DFT results

We ran optB88-vdW//rev-vdW-DF2 on the reaction SiHI* → SiH* + I* on Si-terminated PtSi(011) (axes b < a < c) (remark: not checked against measurements) and found that its ΔE_rxn (species adsorbed separately) is -0.37 eV.

When the reaction Ir(C2H5)F5* + H* → IrF5* + C2H6* on Ir(111) is calculated with rev-vdW-DF2 (remark: this method puts whole depositions too far uphill), the ΔE_rxn (species adsorbed separately) is -0.16 eV.

When the reaction C2H2* + O* → CHC* + OH* on Mo(111) is calculated with r²SCAN+rVV10//rev-vdW-DF2 (remark: not checked against measurements), the ΔE_rxn (species adsorbed separately) is 0.25 eV.

We ran r²SCAN+rVV10 on the reaction O-H* + O-ZrCl3* → (O)2ZrCl2* + HCl (later ligand exchange; following O-H* + ZrCl4 → O-ZrCl3* + HCl; the grafted Zr is bonded to one O and two OH of the surface) on α-phase Al2O3(0001) surface after hydroxylation, with an areal density of bridging OH of 15.3 nm⁻² (slab model with a 1.37 nm² lateral cell) (remark: not checked against measurements) and found that its reaction energy to the separated products at the best site found is 1.75 eV.

We ran r²SCAN+rVV10//rev-vdW-DF2 on scission of SiFI* into SiI* and F* on the (011) face of IrSi terminated by Si (axes b < a < c) (remark: not checked against measurements; an adsorbate has partly split) and found that its ΔE_rxn (species adsorbed separately) is 0.15 eV.

We ran optB88-vdW//rev-vdW-DF2 on the reaction Al(N(CH3)2)* → Al* + N(CH3)2* on Al/Ni-terminated NiAl(110) precovered with 6.4 O per nm² (slab area 0.94 × 10⁻¹⁴ cm² per cell) (remark: this method puts whole depositions too far uphill; the search may have missed a lower arrangement of the layer) and found that its ΔE_rxn (species adsorbed separately) is 0.69 eV.

We ran r²SCAN+rVV10//rev-vdW-DF2 on cyclo[CH(SiH3)CHCHCHCH]* → cyclo[CH(SiH2)CHCHCHCH]* + H* on Co/Si-terminated CoSi2(110) (remark: not checked against measurements) and found that its ΔE_rxn (species adsorbed separately) is -0.85 eV.

When the reaction O-H* + HfCl4 → O-HfCl3* + HCl (first ligand exchange) on hydroxylated bixbyite In2O3(111), with 3.4 bridging OH per nm² (1.78 nm² cell) is calculated with ωB97M-V//r²SCAN+rVV10 (remark: not checked against measurements; other bonds change too), the reaction energy ΔE, separated reactants → separated products is -1.10 eV, the product-complex energy relative to the separated reactants (products adsorbed, not yet desorbed) is -1.49 eV and the energy required to desorb the gaseous product is 0.39 eV.

When the reaction AlMe3 → AlMe2* + Me* (AlMe3 = trimethylaluminium) on amorphous HfO2 with 6.7 OH per nm² (1.19 nm² cell) is calculated with HSE06-D3(BJ)//r²SCAN+rVV10 (remark: not checked against measurements; one patch of a glass that a learned potential made), the ΔE_rxn (separated reactants → adsorbed products) is -1.81 eV.

We ran r²SCAN+rVV10 on the reaction Si-O + H2O → Si-OH + H-O of one molecule with one Si-O bond in bond-switch-generated a-SiO2 of normal density (for one representative 1.6 Å Si–O bond, attacked Si coordinated by 4 O, leaving O by 2 Si, Si–O–Si angle 156°) (remark: this method missed its lab check on reaction energies; the glass is a bond-switching model) and found that its overall reaction energy from the free gas molecule and guest-free glass to the product (negative if downhill) is 0.36 eV.

We ran RPBE//rev-vdW-DF2 on the reaction Ti(CH3NCH2)(N(CH3)2)Cl2* → Ti(N(CH3)2)Cl2* + CH3NCH2* on Si-terminated C54-TiSi2(111) (remark: this method puts whole depositions too far uphill) and found that its ΔE_rxn (species adsorbed separately) is -0.71 eV.

We ran ωB97M-V//r²SCAN+rVV10 on the ligand transfer F* + GaCl3 → Cl* + GaFCl2, which hands Cl to a top Ga atom (originally bonded to 3 F and 2 O) on fluorinated β-Ga2O3 (010) surface with an F coverage of 11.6 nm⁻² (periodic surface cell, 1.37 nm² in area) (remark: not checked against measurements; the ligand ends on another atom; the surface is metastable, as it has a lower form) and found that its overall reaction energy, separated reactants to separated products is -0.01 eV and its E_des(product) is 1.48 eV.

When the reaction Pt(CH3)(CO)* → Pt(CH3)* + CO* on Pt(111) is calculated with RPBE//rev-vdW-DF2 (remark: this method puts whole depositions too far uphill), the ΔE_rxn (species adsorbed separately) is 0.02 eV.

We ran rev-vdW-DF2//r²SCAN+rVV10 on the reaction [CHO2]* + Hf(NMe2)4 → NMe2* + [CHO2]Hf(NMe2)3 (Hf(NMe2)4 = tetrakis(dimethylamido)hafnium) at a full inhibitor layer of HCOOH (bound by HCOOH + NH2* → CHO2* + NH3; 4.3 per nm²), less one molecule per cell, on amorphous Si3N4 with 4.3 NH2 and 4.3 NH per 100 Å² of surface (1.16 nm² of surface per supercell) (remark: not checked against measurements; its edge-sharing tetrahedra may be unusually reactive; one patch of a glass that a learned potential made; the slab has a lower form) and found that its ΔE_rxn (separated reactants → adsorbed products) is -1.39 eV and its overall reaction energy, separated reactants to separated products is -0.76 eV.

We ran optB88-vdW//rev-vdW-DF2 on the reaction H2* + Cl* → HCl* + H* on Rh(111) precovered with 6.0 I per nm² (slab area 1.01 × 10⁻¹⁴ cm² per cell) (remark: not checked against measurements) and found that its ΔE_rxn (species adsorbed separately) is 0.30 eV.

We ran rev-vdW-DF2 on breakdown of Si(CH3)2 already adsorbed on copper (111) into SiCH3* and CH3* (remark: not checked against measurements) and found that its ΔE_rxn (species adsorbed separately) is 0.68 eV.